Formula  Symmetry  Functional  Remark  Electron effective mass [m_e]
Na$_4$BaSr$_3$As$_4$  P$\bar{4}$3m  DFT (PBEsol)  -  0.18
Cd2Mg3STe4  R3m  AM05  -  0.19
AgSO3  P21/m  mBEEF  -  1.15
RbLiH$_2$Cl$_4$  I422  PBEsol+D3(BJ)  -  0.49
BaSrCa$_2$Zn$_2$Te$_6$  Amm2  DFT-LDA  -  0.34
LuRhH$_6$  R$\bar{3}$m  PBEsol+SOC  -  0.50
Mg2Zn3SSe4  Cm  DFT (PBEsol)  -  0.14
Ag$_2$MgGeTe$_4$  I$\bar{4}$  DFT (PBEsol)  doubtful: the gap is so narrow that the bands may be inverted  0.04
In$_2$Al$_2$PSb$_3$  P$\bar{4}$m2  r2SCAN meta-GGA  -  0.08
ordered In$_{0.75}$Ga$_{0.25}$Sb  P$\bar{4}$m2  HSE06 hybrid DFT  doubtful: the gap is so narrow that the bands may be inverted  0.02
RbLiI$_2$O$_6$  Pm  HSE12s  -  0.74
Ca2SnTe3  P-3m1  optB88-vdW  -  0.23